DFT results

Compound & Space group & Case & Theory & Result & measured \\
\hline
FeCoGe2 & P-31m & - & DFT-r2SCAN & ρ 7.67 g/cm³; ΔE vs. competing phases 83 meV atom⁻¹; cohesive energy of the solid 4.32 eV atom⁻¹; total density of states (TDOS) at EF 0.41 per eV per atom & - \\
Ba3PdSe4 & Pmmm & - & r2SCAN+rVV10 & ρ 5.48 g/cm³; ΔE vs. competing phases 64 meV atom⁻¹; cohesive energy of the solid 4.57 eV atom⁻¹; total density of states (TDOS) at EF 0.33 per eV per atom & - \\
B5C2 & P21/c & - & DFT-r2SCAN & ρ 2.71 g/cm³; ΔE vs. competing phases 57 meV atom⁻¹; cohesive energy of the solid 6.65 eV atom⁻¹ & - \\
LuGaO & P42/mmc & - & DFT-r2SCAN & ρ 8.63 g/cm³; ΔE vs. competing phases 182 meV atom⁻¹; cohesive energy of the solid 5.52 eV atom⁻¹; total density of states (TDOS) at EF 0.24 per eV per atom & - \\
Cu3NiO5 & P-1 & - & r2SCAN+U & ρ 5.89 g/cm³; ΔE vs. competing phases 76 meV atom⁻¹ & - \\
CuMgCoO3 & P21/m & treated as non-magnetic & r2SCAN+U & ρ 5.58 g/cm³ & - \\
ditantalum pentoxide (Ta2O5) & I41/amd & treated as non-magnetic & r2SCAN+rVV10 & ρ 7.63 g/cm³; cohesive energy of the solid 7.53 eV atom⁻¹ & Ta2O5 (rhombic): cohesive energy = 7.1745 eV per atom (0 K); Ta2O5 (α, tetragonal): density = 8.37 g/cm³ \\
CuMgCrTe3 & C2/m & - & r2SCAN+rVV10 & ρ 5.96 g/cm³; ΔE vs. competing phases 103 meV atom⁻¹; cohesive energy of the solid 3.34 eV atom⁻¹ & - \\
V8Si3O16 & P-4m2 & - & r2SCAN+U & ρ 4.45 g/cm³; ΔE vs. competing phases 79 meV atom⁻¹ & - \\
CoAsO4 & I41md & - & r2SCAN+U & ρ 6.12 g/cm³ & - \\
Hf2WO7 & P1 & - & r2SCAN+rVV10 & ρ 9.06 g/cm³; ΔE vs. competing phases 31 meV atom⁻¹; cohesive energy of the solid 7.39 eV atom⁻¹ & - \\
KFe2(HSeO3)(SeO3)3 & P2 & - & r2SCAN+U & ρ 3.90 g/cm³; ΔE vs. competing phases -6 meV atom⁻¹ & - \\
RbInTe2 & C2/c & - & r2SCAN+rVV10 & ρ 4.65 g/cm³; ΔE vs. competing phases 28 meV atom⁻¹; cohesive energy of the solid 2.99 eV atom⁻¹ & - \\
bismuth orthoniobate (BiNbO4) & Cc & - & DFT-r2SCAN & ρ 5.56 g/cm³ & BiNbO4 (phase not stated): density = 7.297 g/cm³ (from XRD lattice parameters) \\
MgPdInSb3 & R3m & - & r2SCAN+rVV10 & ρ 6.36 g/cm³; ΔE vs. competing phases 151 meV atom⁻¹; cohesive energy of the solid 3.12 eV atom⁻¹; total density of states (TDOS) at EF 0.54 per eV per atom & - \\
Co2NbSi & Fm-3m & - & DFT-r2SCAN & ρ 7.90 g/cm³; ΔE vs. competing phases 153 meV atom⁻¹; cohesive energy of the solid 5.50 eV atom⁻¹; total density of states (TDOS) at EF 0.30 per eV per atom & - \\